{"formula": "SrCo2O3", "sg": "Cmmm", "xc": "r²SCAN+rVV10", "density of states within about 0.4 eV of the Fermi energy [states/eV per atom]": 0.403, "electron spin polarization in an energy window around E_F [%]": -52.83, "maximum local spin moment [μ_B]": 1.152}
{"formula": "ScCo2", "sg": "Fd-3m", "case": "neutral Sc-on-Co antisite, 24-atom cell, Sc-rich", "xc": "DFT-PBEsol", "formation energy E_f [eV]": 0.77}
{"formula": "HfZrSn(010)", "sg": "Pnma", "case": "9.6 Å film", "xc": "DFT-r2SCAN", "work function [eV]": 4.16}
{"formula": "RhSi2", "sg": "Cmce", "case": "neutral Si(i) center, 48-atom cell, Si-rich", "xc": "SOGGA", "remark": "doubtful: it includes the strain energy of another functional's geometry", "formation energy E_f [eV]": 1.30}
{"formula": "SrMgPd2", "sg": "R-3m", "xc": "r²SCAN+rVV10", "density of states within about 0.2 eV of the Fermi energy [states/eV per atom]": 0.385, "Fermi-surface average of v_F [10⁵ m/s]": 6.367}
{"formula": "Ba4SiCl4", "sg": "C2/m", "case": "(010) surface, 9.3 Å film", "xc": "DFT-r2SCAN", "specific surface energy [J m-2]": 0.42}
{"formula": "Ti4Ru", "sg": "R-3m", "case": "(11-20) surface, 6.6 Å film", "xc": "r²SCAN+SOC", "computed bandgap [eV]": 0.00}
{"formula": "LiIrBi2O6", "sg": "R3", "case": "Ge substituting for Bi (site 2 of 2), 1 in 6", "xc": "BLYP", "remark": "doubtful: it includes the strain energy of another functional's geometry", "substitution energy [eV]": 0.65}
{"formula": "Ti3Mo2Si3", "sg": "Amm2", "case": "neutral V(Ti) center (8-fold site), 32-atom cell, from the pure elements", "xc": "DFT-PBEsol", "formation energy E_f [eV]": 2.58}
{"formula": "NbTi5O12", "sg": "C2/m", "case": "neutral V(Ti) center (site 3 of 3), 36-atom cell", "xc": "DFT-HSE06", "density of states within about 0.4 eV of the Fermi energy [states/eV per atom]": 0.242}
{"formula": "Hf4Ti4C5", "sg": "R3m", "xc": "r²SCAN+SOC", "E_f [eV per atom]": -0.88}
{"formula": "Pb3S2Se", "sg": "P21/m", "xc": "LAK", "remark": "doubtful", "hole effective mass (harmonic mean over directions) [m0]": 0.172}
{"formula": "RbKOsO2F4", "sg": "Cm", "xc": "DFT-PBEsol", "ΔH_mix relative to K2OsO2F4 (C2/m) and Rb2OsO2F4 (C2/m) [meV per atom]": 3.298}
{"formula": "Cr3Si-type triniobium aluminide", "case": "Re(Nb) center, 1 in 24", "xc": "GAM", "density of states within about 0.4 eV of the Fermi energy [states/eV per atom]": 1.251}
{"formula": "CdBiSb", "sg": "P1", "case": "neutral Bi-on-Cd antisite (site 2 of 2), 36-atom cell, from the pure elements", "xc": "DFT-HSE06", "remark": "doubtful: it includes the strain energy of another functional's geometry", "formation energy E_f [eV]": 0.18}
{"formula": "ZrPd14Bi", "sg": "P4/mmm", "case": "neutral V(Pd) center (site 2 of 5), 32-atom cell", "xc": "DFT-r2SCAN", "density of states within about 0.4 eV of the Fermi energy [states/eV per atom]": 0.924}
{"formula": "NiAs-type aluminium arsenide", "case": "Cr(Al) center, 1 in 18", "xc": "DFT-r2SCAN", "unit-cell edge length a [Å]": 3.761, "unit-cell parameter c [Å]": 5.880, "average distance from the dopant site to its 6 nearest neighbors [Å]": 2.611, "lattice volume change on a per-atom basis [%]": -0.426}
{"formula": "Be2Zn4SSe5", "sg": "P3m1", "case": "neutral S(Se) center (site 5 of 5), 48-atom cell, from the pure elements", "xc": "SCAN", "remark": "doubtful: it includes the strain energy of another functional's geometry", "formation energy E_f [eV]": -0.19}
{"formula": "SrZnIn2Sn(100)", "sg": "I4mm", "case": "7.1 Å film", "xc": "DFT-r2SCAN", "remark": "doubtful", "density of states within about 0.2 eV of the Fermi energy [states/eV per atom]": 0.414}
{"formula": "HgSnSe", "sg": "P3m1", "case": "(11-20) surface, 8.3 Å film", "xc": "DFT-PBEsol", "ionisation energy [eV]": 4.61}
{"formula": "CrCo", "sg": "Pmma", "xc": "r²SCAN+rVV10", "remark": "doubtful: it includes the strain energy of another functional's geometry", "E_f [eV per atom]": 0.32}
{"formula": "NbCoP(010)", "sg": "Pnma", "case": "7.1 Å film", "xc": "DFT (LDA)", "remark": "doubtful: it includes the strain energy of another functional's geometry", "specific surface energy [J m-2]": 2.97}
{"formula": "Cd6Zn4Se2TeS7", "sg": "Pm", "xc": "DFT-PBEsol", "ΔH_mix relative to Cd3Zn2SeTe4 (R3m) and Cd3Zn2SeS4 (R3m) [meV per atom]": 26.25}
{"formula": "KLi2As", "sg": "Pmmn", "xc": "DFT-r2SCAN", "VRH shear modulus G [GPa]": 14.08, "VRH-averaged elastic modulus E [GPa]": 34.73, "polycrystalline Poisson's ratio ν (Hill average)": 0.233, "longitudinal wave velocity of the polycrystalline aggregate [km s⁻¹]": 4.217, "polycrystalline shear wave velocity [km s⁻¹]": 2.487, "θ_D from elastic constants [K]": 287.2}
{"formula": "Y2BiO2", "sg": "I4/mmm", "case": "Ta substituting for Bi, 1 in 5", "xc": "DFT-r2SCAN", "density of states within about 0.4 eV of the Fermi energy [states/eV per atom]": 0.335}
{"formula": "NbWMo4(100)", "sg": "Cmm2", "case": "9.5 Å film", "xc": "HISS", "work function [eV]": 3.89}
{"formula": "Ti2Ir2Co2GaAl", "sg": "P-4m2", "case": "neutral Al(Ga) center, 32-atom cell", "xc": "DFT-PBEsol", "density of states within about 0.4 eV of the Fermi energy [states/eV per atom]": 0.521, "electron spin polarization in an energy window around E_F [%]": 37.71, "total magnetic moment per cell [μ_B]": 7.974, "maximum local spin moment [μ_B]": 0.930}
{"formula": "Pb6SSe2Te3", "sg": "P1", "case": "neutral F(i) center, 24-atom cell, from the pure elements", "xc": "DFT-PBEsol", "formation energy E_f [eV]": -2.06}
{"formula": "Mg3Pt12Au", "sg": "P4/mmm", "xc": "DFT-HSE06", "density of states within about 0.4 eV of the Fermi energy [states/eV per atom]": 0.631}
{"formula": "HfSeH2", "sg": "R-3m", "case": "neutral Hf vacancy, 32-atom cell, from the pure elements", "xc": "HSE06+D3(BJ)", "remark": "doubtful: it includes the strain energy of another functional's geometry", "formation energy E_f [eV]": 7.01}
{"formula": "GaAl5P6", "sg": "P31m", "case": "Zn(Al) center (site 1 of 2), 1 in 15", "xc": "DFT-HSE06", "computed width of the largest electronic gap close to E_F [eV]": 2.310, "computed E_LUMO − E_HOMO [eV]": 0.000}
{"formula": "Ca2PdH4(100)", "sg": "I4/mmm", "case": "5.3 Å film", "xc": "DFT-r2SCAN", "specific surface energy [J m-2]": 1.05}